| crystal | system | theory | remark | reverse barrier [eV] |
|---|---|---|---|---|
| β-Si3N4(0001) surface with 6.0 NH2 groups and 6.0 NH groups per nm² | etch step (*N)2(*NH)SiCl + HF(g) → (*N)(*NH)SiClF + *NH (HF breaking the Si-N back bond (to *N)), A_cell = 1.50 nm² | rev-vdW-DF2//r2SCAN+rVV10 | r2SCAN+rVV10 missed its lab check on barriers; a higher saddle may lie on the way; the saddle covers only a later part of the step; the saddle covers only part of the step | 0.54 |